Simulation summary

## H-WSTe/WSe2 heterobilayer with AbA BaB stacking (top layer Te-W-S from the bottom up), site letters run upward, cations lowercase and anions uppercase, layers constrained to equal in-plane lattice constants
rev-vdW-DF2 results
remark: not checked against measurements
electrostatic potential step (vacuum above minus below): -1300.0 mV
interlayer shear mode of rigid layers: 17.3 cm-1
interlayer breathing mode of rigid layers: 26.7 cm-1

## 2 QL α-In2Se3 film (AbBcA BaCcB from bottom to top, four-coordinate sides on the outside), under 8 GPa of vertical compressive stress, atomic planes lettered upward, capitals mark anions
optB86b-vdW results
remark: not checked against measurements; rough, as the gap is nearly or fully closed; a layer's own planes slip at some shifts, so it may keep its form only by symmetry; the stacking is a saddle in r2SCAN+rVV10 once the layers' own planes may shear
electrostatic potential step (vacuum above minus below): 77.5 mV
interlayer shear mode of rigid layers: 27.6 cm-1
interlayer breathing mode of rigid layers: 47.8 cm-1
mean electrostatic potential at the upper layer's atoms minus the lower's: 77.2 mV

## bilayer of WSSe (S-W-Se from the bottom) on MoSSe (Se-Mo-S from the bottom) in AbA CbC stacking, site letters run upward, cations lowercase and anions uppercase, layers constrained to equal in-plane lattice constants
HSE06-D3(BJ) on r2SCAN+rVV10 geometries results
remark: not checked against measurements
electrostatic potential step (vacuum above minus below): -8.4 mV

## a parallel bilayer of SnSe2 on ZrSe2 midway between AbC AbC and AbC BcA stacking, sites lettered from the bottom, anions in capitals, strained to a common lattice
rev-vdW-DF2 results
remark: not checked against measurements
electrostatic potential step (vacuum above minus below): -24.3 mV

## AbA AcB-stacked antiparallel heterobilayer of HfS2 on H-MoTe2, site letters run upward, cations lowercase and anions uppercase, layers constrained to equal in-plane lattice constants
HSE06-D3(BJ) on r2SCAN+rVV10 geometries results
remark: not checked against measurements
electrostatic potential step (vacuum above minus below): -110.2 mV

## a parallel bilayer of WS2 on MoS2 midway between AbA BcB and AbA CaC stacking, sites lettered from the bottom, anions in capitals, strained to a common lattice
optB86b-vdW results
remark: not checked against measurements
electrostatic potential step (vacuum above minus below): 30.6 mV

## bilayer van der Waals heterostructure of SnS2 on GaS in the antiparallel AbbA AcB configuration, site letters run upward, cations lowercase and anions uppercase, layers constrained to equal in-plane lattice constants
HSE06-D3(BJ) on r2SCAN+rVV10 geometries results
remark: not checked against measurements
electrostatic potential step (vacuum above minus below): -7.6 mV

## 0°-aligned SnSe2-on-GaSe heterobilayer in the AbbA CaB registry, site letters run upward, cations lowercase and anions uppercase, layers constrained to equal in-plane lattice constants
HSE06-D3(BJ) on r2SCAN+rVV10 geometries results
remark: not checked against measurements
electrostatic potential step (vacuum above minus below): 0.2 mV

## MoS2 (3 layers, stacking AbA/CaC/AbA), stacking listed bottom to top, anions in uppercase
HSE06-D3(BJ) on r2SCAN+rVV10 geometries results
remark: not checked against measurements
electrostatic potential step (vacuum above minus below): 0.0 mV
out-of-plane 2D polarization (positive upward): 0.000 pC/m

## R-type (AbA BcB) heterobilayer of WSSe atop WSe2 (Se-W-S with Se at the interface), site letters run upward, cations lowercase and anions uppercase, layers constrained to equal in-plane lattice constants
optB86b-vdW results
remark: not checked against measurements
electrostatic potential step (vacuum above minus below): -760.1 mV
interlayer shear mode of rigid layers: 14.7 cm-1
interlayer breathing mode of rigid layers: 25.6 cm-1

## a stack of WSe2, MoSe2 and WSe2 (bottom to top) in AbA CaC AcA stacking, sites lettered from the bottom, anions in capitals, strained to a common lattice
HSE06-D3(BJ) on r2SCAN+rVV10 geometries results
remark: not checked against measurements
electrostatic potential step (vacuum above minus below): 45.5 mV
out-of-plane 2D polarization (positive upward): 0.403 pC/m

## 5-layer stack of BN in Ab Bc Ca Bc Cb stacking, stacking listed bottom to top, anions in uppercase
HSE06-D3(BJ) on r2SCAN+rVV10 geometries results
remark: not checked against measurements
electrostatic potential step (vacuum above minus below): 112.8 mV
out-of-plane 2D polarization (positive upward): 0.999 pC/m

## antiparallel bilayer of GaSe-type AlTe on InSe in AbbA BaaB stacking, site letters run upward, cations lowercase and anions uppercase, layers constrained to equal in-plane lattice constants
optB86b-vdW results
remark: not checked against measurements
electrostatic potential step (vacuum above minus below): 153.4 mV
interlayer shear mode of rigid layers: 12.3 cm-1
interlayer breathing mode of rigid layers: 24.7 cm-1

## a parallel bilayer of H-MoTe2 in AbA BcB stacking, under a vertical pressure of 2 GPa, sites lettered from the bottom, anions in capitals
optB86b-vdW results
remark: not checked against measurements
electrostatic potential step (vacuum above minus below): -83.5 mV
interlayer shear mode of rigid layers: 21.6 cm-1
interlayer breathing mode of rigid layers: 33.8 cm-1
splitting of the top two valence bands at K: 102 meV
mean electrostatic potential at the upper layer's atoms minus the lower's: -78.3 mV

## an antiparallel bilayer of boron phosphide on WS2 in AbA Ba stacking, sites lettered from the bottom, anions in capitals, strained to a common lattice
rev-vdW-DF2 in Quantum ESPRESSO on VASP's geometries results
remark: not checked against measurements
electrostatic potential step (vacuum above minus below): 99.6 mV

## 3-layer stack of GaS in AbbA CaaC AbbA stacking, stacking listed bottom to top, anions in uppercase
HSE06-D3(BJ) on r2SCAN+rVV10 geometries results
remark: not checked against measurements
electrostatic potential step (vacuum above minus below): 0.0 mV
out-of-plane 2D polarization (positive upward): 0.000 pC/m

## AbA-CbC-stacked bilayer of Janus MoSSe (Se-Mo-S, bottom to top) on MoSe2, site letters run upward, cations lowercase and anions uppercase, layers constrained to equal in-plane lattice constants
optB86b-vdW results
remark: not checked against measurements
electrostatic potential step (vacuum above minus below): -735.8 mV
interlayer shear mode of rigid layers: 12.0 cm-1
interlayer breathing mode of rigid layers: 27.9 cm-1

## bilayer of WSSe (S-W-Se from the bottom) in AbA BaB stacking, stacking listed bottom to top, anions in uppercase
rev-vdW-DF2 results
remark: not checked against measurements
electrostatic potential step (vacuum above minus below): 1365.5 mV
interlayer shear mode of rigid layers: 16.7 cm-1
interlayer breathing mode of rigid layers: 28.9 cm-1

## antiparallel bilayer of CdI2-type ZnCl2 on H-MoTe2 midway between AbA BaC and AbA CbA stacking, site letters run upward, cations lowercase and anions uppercase, layers constrained to equal in-plane lattice constants
HSE06-D3(BJ) on r2SCAN+rVV10 geometries results
remark: not checked against measurements
electrostatic potential step (vacuum above minus below): 116.0 mV

## antiparallel bilayer of PtS2 on H-MoTe2 midway between AbA BaC and AbA CbA stacking, site letters run upward, cations lowercase and anions uppercase, layers constrained to equal in-plane lattice constants
HSE06-D3(BJ) on r2SCAN+rVV10 geometries results
remark: not checked against measurements
electrostatic potential step (vacuum above minus below): -169.1 mV

## bilayer of H-WSTe (S-W-Te from the bottom) on MoSe2 in AbA AbA stacking, site letters run upward, cations lowercase and anions uppercase, layers constrained to equal in-plane lattice constants
rev-vdW-DF2 results
remark: not checked against measurements
electrostatic potential step (vacuum above minus below): 1366.5 mV

## a bilayer of GaSe-type In2SSe (Se-In-In-S from the bottom) on InSe midway between AbbA BccB and AbbA CaaC stacking, sites lettered from the bottom, anions in capitals, strained to a common lattice
optB86b-vdW results
remark: not checked against measurements
electrostatic potential step (vacuum above minus below): -232.4 mV

## polar AbA BcB configuration of parallel bilayer WS2, under 2 GPa of vertical compressive stress, atomic planes lettered upward, capitals mark anions
optB86b-vdW results
remark: not checked against measurements
electrostatic potential step (vacuum above minus below): -86.6 mV
interlayer shear mode of rigid layers: 22.8 cm-1
interlayer breathing mode of rigid layers: 39.2 cm-1
splitting of the top two valence bands at K: 99 meV
mean electrostatic potential at the upper layer's atoms minus the lower's: -85.1 mV

## bilayer of GaSe-type Ga2SSe (Se-Ga-Ga-S from the bottom) on H-MoTe2 midway between AbA BccB and AbA CaaC stacking, site letters run upward, cations lowercase and anions uppercase, layers constrained to equal in-plane lattice constants
optB86b-vdW results
remark: not checked against measurements
electrostatic potential step (vacuum above minus below): -219.3 mV